Calculated properties

An O atom (bonded to 2 Ga and 1 Zn; 3.53 Å from the defect) at an O vacancy (charge 0; the missing O was bonded to 2 In and 2 Zn; nearest metals In at 1.4 Å, Zn at 2.0 Å, Zn at 2.0 Å, Zn at 3.3 Å and Ga at 3.3 Å) in a-InGaZnO4 (cooling rate 270 K/ps) was studied in LAK on r²SCAN geometries (remark: such values missed their lab check; a learned potential made the glass; the structure isn't a minimum in HSE06; includes a lasting rearrangement of the glass), where its quadrupole coupling C_Q of ¹⁷O equals 5.09 MHz.